1. orthorhombic Ca3 H2 Pb1(110) (space group No. 63), 6.9 Å thick: DFT-r2SCAN surface energy 0.85 J/m²
2. orthorhombic Ga5 Ru6 Ta1(010) (space group No. 65), 6.4 Å thick: DFT-PBEsol surface energy 2.05 J/m²
3. Ni2CuAl2 (space group R3m), (11-20) surface, 5.3 Å film: PET-OMat-S (machine-learned potential) surface energy 1.54 J/m²
4. SrOs2O6 (space group P-31m), (10-11) surface, 13.6 Å film: DFT-PBEsol surface energy 0.81 J/m²
5. monoclinic Cr1 V3 W1(001) (space group No. 12), 11.7 Å thick: DFT-PBEsol surface energy 3.21 J/m²
6. RuPdP (space group F-43m), (110) surface, 3.9 Å film: SCAN+rVV10 (remark: doubtful: it includes the strain energy of another functional's geometry) surface energy 1.99 J/m²
7. Cd3SnSe4 (space group I-42m), (100) surface, 9.4 Å film: DFT-HSE06 surface energy 0.59 J/m²
8. orthorhombic Au1 Ga1 Zr1(001) (space group No. 62), 11.8 Å thick: WC (remark: doubtful: it includes the strain energy of another functional's geometry) surface energy 2.05 J/m²
9. IrPt2Sn4 (space group R-3m), (11-20) surface, 10.6 Å film: DFT-PBEsol surface energy 1.15 J/m²
10. tetragonal Ba1 Ca1 Sb1(001) (space group No. 129), 17.6 Å thick: DFT (LDA) surface energy 0.46 J/m²
11. tetragonal Ag1 Mg5 Sn4(110) (space group No. 123), 9.4 Å thick: DFT-HSE06 (remark: doubtful: it includes the strain energy of another functional's geometry) surface energy 0.52 J/m²
12. BaMg5Pt2 (space group Immm), (010) surface, 4.1 Å film: r2SCAN+SOC surface energy 0.81 J/m²
13. antiperovskite Sr3GeO(001) (space group No. 62), 3.5 Å thick: DFT-PBEsol surface energy 0.71 J/m²
14. trigonal Br6 Cd1 Sb1 Tl1(11-20) (space group No. 149), 10.7 Å thick: DFT-PBEsol surface energy 0.14 J/m²
15. Ga6Sn (space group P4/nbm), (101) surface, 11.8 Å film: PET-MAD-S 1.6 (machine-learned potential) surface energy 0.44 J/m²
16. Nb2MoNi (space group P4/mmm), (110) surface, 9.1 Å film: DFT-PBEsol surface energy 2.47 J/m²
17. Ba3Sr2In4 (space group P-3m1), (10-11) surface, 13.8 Å film: DFT-r2SCAN surface energy 0.54 J/m²
18. AuSnSb2 (space group I-42d), (110) surface, 9.0 Å film: DFT-PBEsol surface energy 0.42 J/m²
19. trigonal Al2 Au2 La1 Zn1(11-20) (space group No. 164), 6.6 Å thick: SevenNet-l3i5 (machine-learned potential) surface energy 0.82 J/m²
20. Sr2InSn (space group P21/m), (100) surface, 18.7 Å film: OFR2 (remark: doubtful: it includes the strain energy of another functional's geometry) surface energy 0.70 J/m²
21. monoclinic Ag2 Cd1 Ge1 Se3 Te1(010) (space group No. 8), 12.6 Å thick: r2SCAN+SOC (remark: doubtful: it includes the strain energy of another functional's geometry) surface energy 0.36 J/m²
22. cubic Al1 Pt1 Ta1(110) (space group No. 216), 6.4 Å thick: DFT-PBEsol surface energy 2.56 J/m²
23. rhombohedral Au1 Bi2 Pd3 Sb6(0001) (space group No. 148), 11.1 Å thick: DFT (LDA) (remark: doubtful: it includes the strain energy of another functional's geometry) surface energy 1.00 J/m²
24. Co2PdNi3 (space group C2/m), (010) surface, 11.4 Å film: PET-OMat-S (machine-learned potential) surface energy 2.35 J/m²
25. hexagonal Al3 Cu2 Pt1 Zr3(10-10) (space group No. 189), 22.7 Å thick: GAM (remark: doubtful: it includes the strain energy of another functional's geometry) surface energy 2.54 J/m²
26. tetragonal Pd1 Rh3(110) (space group No. 123), 7.6 Å thick: PET-OMat-S (machine-learned potential) surface energy 2.17 J/m²
27. Pd5Ni (space group R32), (10-10) surface, 4.0 Å film: DFT-HSE06 (remark: doubtful: it includes the strain energy of another functional's geometry) surface energy 1.34 J/m²
28. orthorhombic In1 Sn1(001) (space group No. 59), 13.4 Å thick: rev-vdW-DF2 (remark: doubtful: it includes the strain energy of another functional's geometry) surface energy 0.53 J/m²
29. hexagonal Co2 Pd1(10-10) (space group No. 189), 7.8 Å thick: HSEsol (remark: doubtful: it includes the strain energy of another functional's geometry) surface energy 1.67 J/m²
30. orthorhombic Al1 Pt1 Sc1(001) (space group No. 62), 7.5 Å thick: SevenNet-l3i5 (machine-learned potential) surface energy 1.22 J/m²
31. ilmenite-type NiTiO3(11-20), 5.0 Å thick: DFT-PBEsol (remark: not the ground state) surface energy 1.37 J/m²
32. tetragonal Co4 Ge6 Mg1(001) (space group No. 121), 12.9 Å thick: DFT (LDA) (remark: doubtful: it includes the strain energy of another functional's geometry) surface energy 1.69 J/m²